First-principles data

According to r2SCAN + Landauer transport, W segregated at the fcc Ir Σ5 (210)[001] symmetric tilt GB (Ir-site substitution, solute areal density 3.03 nm⁻²) (remark: this method missed its lab check on pure metals' clean boundaries; may not be converged) has a ΔRA relative to the clean boundary of 0.205 fΩ m², an AR of 0.660 fΩ m², an average electron reflection coefficient of 57.5 % and an area-normalised Landauer conductance, G/A of 0.8703 ×10¹⁵ S/m².
At the r2SCAN+rVV10 level, the band of the antisymmetric deformation of CH3 bonded to Ga (4 modes per cell) at the reacting site after the step O-H* + GaMe3 → O-GaMe2* + CH4 on hydroxylated (101) face of α-cristobalite SiO$_2$ with 4.9 OH nm⁻² present as single silanols (1.6 nm² per periodic cell) (remark: not checked against measurements; the product may have lower forms) shows an infrared band strength per cell for out-of-plane polarisation of 3.9 km/mol.
According to r2SCAN+rVV10 on rescaled r2SCAN geometries, interstitial H in hexagonal WC (tungsten monocarbide) (P-6m2, hexagonal) (lowest-energy site, H coordinated by 3 W and 6 C, relative to gas-phase H$_2$) (remark: not checked against measurements) has a dissolution energy neglecting zero-point vibrations of 0.56 eV and a dissolution energy with r2SCAN zero-point correction of 0.71 eV.
According to ωB97X-D3(BJ), gaseous Ta(NEt)F3⁻ (doublet, anion of: (ethylimido)trifluorotantalum) has a minimum stockholder (Hirshfeld) spin population at an individual F atom of 0.03 and a highest Hirshfeld spin population among the fluorine atoms of 0.04.
At the ωB97M-V//ωB97X-D3(BJ) level, the gas-phase dissociation WCp(NO)⁺ → WCp⁺ + NO (remark: not checked against measurements; spin-contaminated; a ground state's spin is unsure) shows a ΔE$_{diss}$(0 K) of 3.30 eV.
At the HSE06 on r2SCAN geometries level, an O atom (bonded to 3 In and 1 Zn; 3.19 Å from the defect) at an O vacancy holding one H (charge +1; as H on metal; the missing O was bonded to 1 In, 1 Ga and 1 Zn; nearest metals Zn at 1.9 Å, In at 2.1 Å, Ga at 2.7 Å, Zn at 3.4 Å and Zn at 3.4 Å) in a-InGaZnO$_4$ at a low density of 5.53 g/cm³ (remark: such values missed their lab check; a learned potential made the glass; includes a lasting rearrangement of the glass) shows a C_Q (e²qQ/h) of ¹⁷O of 1.37 MHz.
According to one-shot HSE06 on r2SCAN+rVV10 orbitals and geometries, a free-standing (111) film of 5 cation layers cut from polar orthorhombic (Pca21) Hf0.5Zr0.5O2 (polar axis c, Hf and Zr in alternate planes, with 1 HF taken up on each face per 45 Å² cell) (remark: not checked against measurements; includes the effect of the field from its faces' net charge) has a slab energy in excess of the bulk crystal and free HF at 0 K, divided by the total area of both surfaces of 0.581 J m⁻², an E$_{form}$ from bulk monoclinic P21/c and free molecular HF at 0 K of 230.7 meV per cation and a total-energy change on adsorption per HF added to the pristine slab (negative if stabilizing) of -2.023 eV.
At the PBEsol on rescaled r2SCAN geometries level, the Al-C pair (Al on Rh's site and interstitial C) in Rh (Fm-3m) (108-site supercell) (remark: not checked against measurements; only an order of magnitude, with no vibrational entropy) shows a log₁₀ K$_{eq}$ for the pairing reaction X + Y ⇌ XY at 100 °C (dilute limit, concentrations normalized per host atom) of 2.7 and a log₁₀ K$_{eq}$ for the pairing reaction X + Y ⇌ XY at 400 °C (dilute limit, concentrations normalized per host atom) of 2.1.
At the DFT (PBEsol) level, a (111) superlattice of perovskite SrTiO3 and CaTiO3 (1 and 1 cation planes in turn, stress-free, space group Pmn21, pseudocubic axes a ≤ b ≤ c) (remark: the same calculation in r2SCAN+rVV10 missed its lab check; the cell is polar, so this may be a frozen ferroelectric's response; omits the quantum motion that keeps real SrTiO3 non-polar) shows a polar soft-mode frequency ω$_{SM}$ along a of 40 1/cm, a soft-mode wavenumber along b of 84 1/cm, a polar soft-mode frequency ω$_{SM}$ along c of 84 1/cm, a relative weight of the soft mode in the phonon part of the permittivity (E ∥ a) of 0.99, a soft-mode fraction of the ionic dielectric tensor component ε$_{ion}$,bb of 0.62 and a proportion of the ionic dielectric response along c arising from the soft phonon of 0.62.
At the DFT (LDA) level, wurtzite GaN alloyed with Y at 16.7% of the cation sites ((0001) film, in-plane biaxial strain 0%, a single quasi-random Ga$_{40}$Y$_8$N$_{48}$ configuration) (remark: the same calculation in HSE06 missed its lab check) shows a calculated VBM–CBM gap (counting any defect levels) of 2.07 eV.
At the PBE0-D3(BJ)/SMD//B3LYP-D4 level, the aqueous cleavage of the Si-F bond of Si(OSiH3)(OH)2-F (a cluster model of fluorinated SiO2) by acid hydrolysis with H3O⁺ (microsolvated by 3 extra waters, 1 mol/L etchant, associative route, not the most favorable path found) (remark: this method missed its lab check; probably too high, as the hydronium must stay beside the bond) shows a Gibbs free energy barrier at 25 °C (largest rise from the reactants or any preceding minimum) of 102.4 kJ mol⁻¹.
According to ωB97M-V/SMD//B3LYP-D4, the reaction of H$_3$O⁺(aq) with the SiGe model cluster GeH$_2$(SiH$_3$)-OH that hydrolyzes the Ge–O bond (1 M etchant, 3 more waters treated explicitly, associative channel) (remark: this method missed its lab check) has a Gibbs free energy barrier at 25 °C (largest rise from the reactants or any preceding minimum) of 32.3 kJ mol⁻¹, a log10(k$_{Eyring}$/s⁻¹) per bond at 25 °C with 1 mol/L etchant of 7.1 and a log10 k$_{Eyring}$ (second order, per bond, k in L mol⁻¹ s⁻¹, dilute limit, 25 °C) of 7.1.
At the transition-state theory with Eckart tunneling on r2SCAN-D4//ωB97X-D3(BJ) level, the gas-phase silylation Ru(Me-amd)2(CO)2 + Si2H6 → Ru(Me-amd)(SiH3)(CO)2 + SiH3N(C(CH3)(NCH3))(CH3) (Me-amd: N,N'-dimethylacetamidinate) (remark: not checked against measurements) shows a log10(k$_∞$/cm³ molecule⁻¹ s⁻¹) at 100 °C of -31.2, a log10(k$_∞$/cm³ molecule⁻¹ s⁻¹) at 200 °C of -28.0, a log10(k$_∞$/cm³ molecule⁻¹ s⁻¹) at 300 °C of -25.9 and a log10(k$_∞$/cm³ molecule⁻¹ s⁻¹) at 400 °C of -24.4.
At the LDA on PBEsol geometries level, the amorphous phase of Ir$_{80}$B$_{20}$ (rapidly cooled from the liquid state) (remark: a learned potential made the glass) shows a DOS(E$_F$) of 0.88 states/(eV atom).
According to DFT (PBEsol), O-doped Σ3 (111)[1-10] symmetric tilt grain boundary of fcc Al (solute concentration at the boundary of 1 atom/0.83 nm²) (remark: only its sign in r2SCAN was checked against measurements) has a solute-induced change in the work of separation per solute atom in the Rice-Wang model, lowest-energy site on either fracture surface (negative = embrittling) of -0.74 eV.
According to BEEF-vdW on rev-vdW-DF2 geometries, an ordered monolayer of the phosphonic acid C8H19O3P (R-PO(OH)2 → RPO3* + H2, R = octyl) on pristine (111) facet of Cu (packing density 4.55 molecules/nm², 1 per supercell) (remark: not checked against measurements) has an average reaction energy per adsorbate (uncoated surface and gas as reference, negative = favourable) of -0.70 eV and a work function of the surface without the monolayer of 4.98 eV.